Computed values

Task: estimate the PBEsol result for an intermetallic Pd2HfGa(21-30) slab in P63/mmc, no. 194.
Answer: surface energy 1.9 J/m2

Task: estimate the r2SCAN result for an intermetallic LiTa3Os4(201) slab in P4/mmm, no. 123.
Answer: surface energy 3.4 J/m2

Task: estimate the r2SCAN result for an intermetallic LiBa2Ag16(10-11) slab in R3m, no. 160.
Answer: surface energy 0.8 J/m2

Q: What does r2SCAN+rVV10 give for a (101)-oriented surface of Na2AgAs (sodium silver arsenide) in Pnma, no. 62?
A: The surface energy is 0.5 J/m2.

Q: What does r2SCAN+rVV10 give for the (116) surface of Li2ZnSe2 in P-4m2?
A: The surface energy is 0.5 J/m2.

Task: estimate the r2SCAN result for the (10-10) surface of YbCN2 in R-3m.
Answer: surface energy 1.0 J/m2

Q: What does r2SCAN+rVV10 give for a BaInAsTe(001) slab in P21/c, no. 14?
A: The surface energy is 0.4 J/m2.

Q: What does r2SCAN give for a Ti2MoTe2S4(0001) slab in R-3m, no. 166?
A: The surface energy is 0.0 J/m2.

Q: What does r2SCAN give for the (120) surface of SnGe25Si14 in P-4 (remark: may be polar)?
A: The surface energy is 1.3 J/m2.

Q: What does r2SCAN give for an intermetallic LaNiAl(11-20) slab in P-62m, no. 189 (non-spin-polarized)?
A: The surface energy is 1.1 J/m2.

Task: estimate the r2SCAN result for the (010) surface of Sr7Sn23Sb2O32 in P1.
Answer: surface energy 0.3 J/m2

Task: estimate the r2SCAN+rVV10 result for a SnSb3S3Br5(20-1) slab in P1, no. 1.
Answer: surface energy 0.2 J/m2